Computed values

Crystal  Symmetry  System  Method  Remark  Vacancy-induced Δμ$_{tot}$ [μ_B]
K2Dy4Cu4S9  C2/m  neutral Cu vacancy  r²SCAN  4f moments left out  0.00
monoclinic In$_{2}$MgGe$_{3}$Te$_{2}$  C2  neutral Te-site vacancy (VTe)  r²SCAN  -  0.00
CaPtAl  Pnma  neutral Al vacancy  r²SCAN  -  0.00
orthorhombic V$_{2}$O$_{3}$  Ibca  neutral vanadium-site vacancy ($\mathrm{v_{V}}$)  r2SCAN+U  -  1
rhombohedral ordered ZnTe$_{0.25}$Se$_{0.75}$  R3m  neutral Se-site vacancy (VSe)  r2SCAN+rVV10  -  0.00
monoclinic MnBF$_{5}$  C2/c  neutral Mn-site vacancy (VMn)  r2SCAN+U  -  3
Lu2AuZn  Fm-3m  neutral Zn vacancy  r²SCAN  -  0.00
BaMo(AsO4)2  C2/m  neutral Mo vacancy  r2SCAN+U  -  2
cubic ordered ZnTe$_{0.75}$Se$_{0.25}$  P$\bar{4}$3m  neutral Zn-site vacancy (VZn)  r2SCAN+rVV10  -  0.58
MnAsS3  C2/m  neutral Mn vacancy  r2SCAN+rVV10  -  3
monoclinic CdCu$_{2}$GeTeSe$_{3}$  Cm  neutral Cu-site vacancy (VCu)  r²SCAN  -  0.00
monoclinic YBa$_{5}$O$_{6}$  C2/m  neutral O-site vacancy (VO)  r2SCAN+rVV10  -  0.00
tetragonal Ga$_{2}$Au$_{2}$La  P4/nmm  neutral Ga-site vacancy (VGa)  r²SCAN  -  0.00
RhAsSe  P213  neutral Se vacancy  r2SCANh  -  0.00
cubic Sn$_{7}$In  P$\bar{4}$3m  neutral In-site vacancy (VIn)  r²SCAN  -  0.00
Ag2BeSiS4  I-4  neutral S vacancy  HSE06+D3  -  0.00
tetragonal Pt$_{8}$Sc  I4/mmm  neutral Pt-site vacancy (VPt)  PBEsol  -  0.00
tetragonal Gd$_{4}$Na$_{5}$Si$_{4}$O$_{16}$F  I$\bar{4}$  neutral Si-site vacancy (VSi)  r²SCAN  -  0.00
trigonal CrScTeO$_{6}$  P$\bar{3}$1c  neutral O-site vacancy (VO)  r2SCAN+U  -  0.00
Ho5InTe4  I4/m  neutral Te vacancy  r2SCAN+rVV10  4f moments left out  0.00
monoclinic Ti$_{4}$HfN$_{4}$  C2/m  neutral N-site vacancy (VN)  r²SCAN  -  0.00
orthorhombic Sc$_{2}$CaO$_{4}$  Pnma  neutral Sc-site vacancy (VSc)  r²SCAN  -  1
orthorhombic ordered Ga$_{0.5}$Al$_{0.5}$N  Pna2$_{1}$  neutral N-site vacancy (VN)  r²SCAN  -  1
trigonal AuBi$_{3}$Se$_{2}$  P$\bar{3}$m1  neutral Se-site vacancy (VSe)  r²SCAN  -  0.00